With DFT (PBEsol), we obtain for tetragonal Cu2 In1 Mg3 (P4/mmm) (fixed Mg<sub>3</sub>Au<sub>2</sub>In cell) (remark: without LO-TO splitting) a highest-frequency Γ mode without LO–TO splitting of 267 1/cm. With DFT (PBEsol), we obtain for rhombohedral ordered AlP<sub>0.6</sub>Sb<sub>0.4</sub> (R3m) (fixed Ga<sub>5</sub>P<sub>3</sub>Sb<sub>2</sub> cell) (remark: without LO-TO splitting) a highest-frequency Γ mode without LO–TO splitting of 448 1/cm. With PET-OMat-S (machine-learned potential), we obtain for rhombohedral Ag1 Sb1 Si1 (R3m) (remark: without LO-TO splitting) a highest-frequency Γ mode without LO–TO splitting of 394 1/cm. With hybrid DFT (HSE06), we obtain for tetragonal ordered Cd<sub>0.5</sub>Hg<sub>0.5</sub>Se (P4/mmm) (remark: without LO-TO splitting) a highest-frequency Γ mode without LO–TO splitting of 152 1/cm. Calculations on hexagonal Ba1 Br1 H1 S1 (P6<sub>3</sub>mc) (fixed BaHSI cell) with DFT (r2SCAN) (remark: without LO-TO splitting) yield a highest-frequency Γ mode without LO–TO splitting of 2693 1/cm. With PET-OMat-S (machine-learned potential), we obtain for tetragonal Pd1 Pt8 (I4/mmm) (remark: without LO-TO splitting) a highest-frequency Γ mode without LO–TO splitting of 176 1/cm. Calculations on tetragonal Be1 Cd1 O2 (I-42d) (P = 3 GPa) with DFT (r2SCAN) (remark: without LO-TO splitting) yield a highest-frequency Γ mode without LO–TO splitting of 724 1/cm. Calculations on tetragonal Cd1 Pb6 S7 (I4/mmm) with hybrid DFT (HSE06) (remark: without LO-TO splitting) yield a highest-frequency Γ mode without LO–TO splitting of 298 1/cm.